compound & space group & system & method & remark & result \\
\hline
zirconium mononitride & Fm-3m & [110] tensile deformation with full transverse and shear relaxation & GGA-PBEsol & - & true tensile stress σ at ε = 15% 39.2 GPa; true tensile stress σ at ε = 17.5% 42.6 GPa; true tensile stress σ at ε = 20% 45.1 GPa \\
gallium at the Σ3 (112)[1-10] symmetric tilt grain boundary in fcc aluminum & - & solute concentration at the boundary of 1 atom/0.78 nm² & GGA-PBEsol & only its sign in r2SCAN was checked against measurements & change in Griffith work of interfacial separation per solute atom (Rice-Wang, negative if embrittling), solute at the energetically preferred site on either fracture surface -0.26 eV \\
silicon carbide & F-43m & magnesium on the silicon sublattice at the Si-core Lomer dislocation, Burgers vector 1/2⟨110⟩, line along ⟨110⟩, glide plane (001), core structure: 5/7 ring, one defect per 12.3 Å of line & r²SCAN & the crystal between the cell's cores is strongly sheared & d$_{NN}$(Mg), bulk, q = -1 2.06 Å; Löwdin charge of Mg in the bulk, charge state -1 1.55 e; Hirshfeld magnetic moment of Mg in the bulk in charge state -1 0.06 Bohr magnetons \\
NH$_{3}$-assisted Si(NH$_{2}$)F$_{2}$-N(SiH$_{3}$)$_{2}$ + H2O reaction (aqueous Si–N cleavage, silicon nitride cluster model) & - & 3 added explicit waters, c(etchant) = 1 mol/L, along the associative path & r2SCAN-D4/SMD//B3LYP-D4 & this method missed its lab check & ΔG$_{PC}$ relative to isolated reactants (T = 25 °C) -60.6 kJ mol⁻¹ \\
trinickel silicide & Pm-3m & Ag impurity, element-rich limits at μ$_{i}$ = μ$_{i}$(pure element) or where a vacancy formation energy reaches zero, other compounds neglected & PBEsol on r2SCAN geometries & not checked against measurements & activation energy for interstitial diffusion at equilibrium under Ni-rich conditions, referenced to the most stable site 5.25 eV; activation energy for interstitial diffusion at equilibrium under Si-rich conditions, referenced to the most stable site 5.64 eV \\
InAs(110) (clean surface) & - & C atom (in C2H6N; bonded to 3 H and N; one of 2 alike) of the adsorbed product of the step SiMe3(NMe2) → SiMe3* + NMe2*, adsorbate coverage of 0.64 per nm² & r2SCAN ΔSCF on r2SCAN+rVV10 geometries & not checked against measurements; the product may have lower forms & C 1s core-level shift relative to C bonded to 3 H and one N in gas-phase SiMe3(NMe2) -1.65 eV; initial-state contribution to the C 1s core-level shift relative to C bonded to 3 H and N in gas-phase SiMe3(NMe2) -0.02 eV; core-hole screening contribution to the C 1s BE shift with respect to C bonded to 3 H and one N in the free Me3SiNMe2 molecule -1.63 eV \\
ordered AlSb$_{0.5}$As$_{0.5}$ & P-4m2 & lithium interstitial (Li$_\text{i}$), alloy with ordered site occupancies, growth conditions best suited to forming the defect, μ_Li − μ_Li(elemental) = -0.85 eV & r2SCAN+rVV10 with HSE06 band edges & a lower state may be missing; not checked against measurements & ΔE$_{f}$(q = +1) with the Fermi energy at the VBM -0.44 eV; energy of defect formation with the Fermi level at the gap centre 0.22 eV \\
hydroxylated monoclinic HfO$_{2}$(-111) with terminal and bridging OH densities of 2.3 and 2.3 nm⁻² respectively & - & band of the C-C stretch of CH bonded to two C and Ru (mixed with the bend of CH bonded to two C and Ru; the higher in wavenumber of 2 such; 2 modes per cell) at the reacting site after the step O-H* + RuCp2 → O-Ru(C5H5)* + CpH, in-plane cell area of 1.3 nm² & r2SCAN+rVV10 & the product may have lower forms & mean bond length ⟨r⟩ of the stretching bonds 1.433 Å; Cartesian harmonic force constant k coupling the two atoms along their bond 27.6 eV/Å²; relative contribution of the named vibration to the band 73 % \\